First-principles data

According to PBEsol, BiBr6Cs2Li (Fm-3m) (-0.5% uniaxial strain along [111]) (remark: doubtful) has an electron effective mass m* of 0.48 m₀.

According to PBEsol, LaNO2Zr (Pmma) (at 10 GPa) has an electron effective mass m* of 0.48 m₀.

According to PBEsol, sinoite (disilicon dinitride oxide) (-4.5% biaxial strain in the (010) plane, other dimensions held) has an electron effective mass m* of 0.47 m₀.

At the AM05 level, a two-dimensional crystal of GaInSeTe shows an electron effective mass m* of 0.16 m₀.

According to PBEsol, HfO6Pb2Zr (R3m) has an electron effective mass m* of 0.35 m₀.

According to r2SCAN, H2O3Te (P1) (at 5 GPa) has an electron effective mass m* of 0.73 m₀.

At the rSCAN level, Ge2N8Si3Sn (C2) shows an electron effective mass m* of 0.32 m₀.

At the PBE level, GeLa2O6Pb (I4/m) shows an electron effective mass m* of 1.32 m₀.

At the r2SCAN+D4 level, tetragonal bismuth oxybromide (P4/nmm) (+1.5% uniaxial strain along [100], other dimensions held) shows an electron effective mass m* of 0.36 m₀.

At the PBE+D3 level, Ge4N4OS (Cm) (+2% uniaxial strain along [010]) shows an electron effective mass m* of 0.29 m₀.

According to PBE, cubic perovskite lanthanum aluminate (+1% biaxial strain in the (001) plane, other dimensions held) has an electron effective mass m* of 0.56 m₀.

At the PBE level, Ba2O6TiZr (Fm-3m) (+1.5% uniaxial strain along [110], other dimensions held) (remark: doubtful: the result may have an error that comes from the set-up or the analysis) shows an electron effective mass m* of 0.61 m₀.

According to r2SCAN+D3(BJ), GaInS2 (P-6m2) has an electron effective mass m* of 0.19 m₀.

At the LDA level, BaCaO8W2 (I-4) (remark: doubtful) shows an electron effective mass m* of 2.01 m₀.

At the PBEsol level, InGaO3 (R-3) (-1.6% uniaxial strain along [1-100]) shows an electron effective mass m* of 0.17 m₀.

According to LDA, Mo4S3Se2Te3 (Pm) has an electron effective mass m* of 0.54 m₀.

At the PBEsol level, osmium sesquisilicide (Pbcn) shows an electron effective mass m* of 0.36 m₀.

At the revPBE+D3(BJ) level, GaPSe4 (I-4) (-1.2% biaxial strain in the (001) plane) (remark: doubtful: it relaxed to a cell whose proportions differ from the given one's by over 8%) shows an electron effective mass m* of 0.63 m₀.

At the PW91 level, Cd4SeTe3 (P3m1) (+1% biaxial strain in the (0001) plane) shows an electron effective mass m* of 0.05 m₀.

At the PBEsol level, BrCl2CsPb (P4/mmm) (-3% biaxial strain in the (100) plane) (remark: doubtful: the result may have an error that comes from the set-up or the analysis) shows an electron effective mass m* of 0.19 m₀.

According to vdW-DF-cx, Ag3ClS (R3) has an electron effective mass m* of 0.23 m₀.

According to PBE, Hf2O8SnZr (Pmm2) has an electron effective mass m* of 0.45 m₀.

According to PBEsol, C2HfSi (P6_3mc) has an electron effective mass m* of 0.31 m₀.

According to PBE, MgSc6HfO12 (C2) (-1.5% biaxial strain in the (001) plane, other dimensions held) has an electron effective mass m* of 0.70 m₀.

At the r2SCAN+rVV10 level, Y2F3Cl3 (P-6m2) shows an electron effective mass m* of 0.97 m₀.

According to PBE+D3(BJ), antimony sulfobromide (Pnma) (+1.2% biaxial strain in the (100) plane) (remark: doubtful: the k-points may have missed a band edge, or a crossing of bands) has an electron effective mass m* of 0.40 m₀.

According to LDA, a sheet of BaIn2Te4 (on the lattice of BaBi2Te4) has an electron effective mass m* of 0.29 m₀.

At the PBE+D3(BJ) level, HgZnSiSe2S2 (P-4) (+1.5% biaxial strain in the (110) plane) shows an electron effective mass m* of 0.19 m₀.

At the PBEsol level, GeN8Sn5 (F-43m) (+1.5% uniaxial strain along [001]) (remark: doubtful: the gap is so narrow that the bands may be inverted) shows an electron effective mass m* of 0.10 m₀.

In the lab, unstrained TiO2 (anatase, I41/amd) shows an electron mass of 1 m_e (approximate). At the LDA level, TiO2 (Pnma) (+1.5% biaxial strain in the (001) plane) shows an electron effective mass m* of 0.86 m₀.

At the revPBE level, AlGaN3Y (Imm2) shows an electron effective mass m* of 0.17 m₀.

At the PBEsol level, MoSe4W (P-3m1) (at 6 GPa) shows an electron effective mass m* of 0.44 m₀.